According to r2SCAN, CaMg2N2O8 (space group P-3) has a formation energy of -1.38 eV/atom. According to rVV10, Al3As2BN2 (space group Cm) has a density of states within about 0.2 eV of the Fermi level of 0.042 states/eV per atom. At the HSE06 level, CsRbLi3Br5 (space group Cm) shows a calculated smallest direct gap of 5.548 eV. At the SCAN level, As6Ba3N8O6 (space group P-3) (remark: doubtful: it includes the strain energy of another functional's geometry) shows a formation energy of -0.99 eV/atom. At the SevenNet-0 (machine-learned potential) level, CdO2S2Zn3 (space group C2) shows a formation energy of -1.00 eV/atom. According to LDA, Ge2Si (space group P3m1) (-0.75% equibiaxial strain in (0001)) has a calculated smallest direct gap of 0.792 eV. According to r2SCAN-L, TiTa2Si2 (titanium tantalum silicide) (space group P4/mbm) has a density of states within about 0.2 eV of the Fermi level of 0.269 states/eV per atom. At the LDA level, MgCd2S3 (magnesium cadmium sulfide) (space group P3m1) (+3.6% equibiaxial strain in (0001)) shows a mean electron effective mass of 0.14 m_e. According to PBEsol, K3SbS2Se2 (space group Fmm2) (remark: doubtful) has a mean electron effective mass of 0.80 m_e. At the PBEsol level, Ga2MgSe2Te2 (space group C2) shows a volume of 28.2 Å³/atom. According to TASK, Pb4Bi2O (space group I4/mmm) (on the lattice of Ca4Bi2O) has a calculated band gap of 0.00 eV. According to SCAN+rVV10, lutetium stannate (space group C2/m) has a mean electron effective mass of 0.39 m_e. According to HSE06, intermetallic MoPt2Ni (space group P4/mmm) (remark: doubtful: differences from other cells or methods may come from unequal k-meshes, smearings or other settings; without LO-TO splitting) has a highest zone-center phonon frequency of 253 cm-1. At the r2SCAN+SOC level, intermetallic IrRu2 (space group Immm) shows a density of states within about 0.2 eV of the Fermi level of 0.913 states/eV per atom and a mean Fermi velocity of 5.665 10⁵ m/s. At the B1WC level, BaCaBiH (space group P-6m2) shows a calculated band gap of 1.18 eV. According to r2SCAN+rVV10, O8PbSi2Sn (space group C2/m) has a volume of 10.2 Å³/atom.